First-principles data

wurtzite zinc(II) oxide, N-vacancy pair (NO–VO), charge +2, spin 1/2, about Cs symmetry, nucleus: Zn with 3 O at 1.95 to 1.97 Å and 1 N at 2.06 Å, 2.06 Å from the atom with the most spin, mean of 2 alike by r2SCAN on HSE06 geometries (remark: the isotropic part lacks core polarization) -> isotropic ⁶⁷Zn hyperfine coupling a -15.2 MHz, axial ⁶⁷Zn hyperfine coupling b (A∥ = a + 2b) 7.56 MHz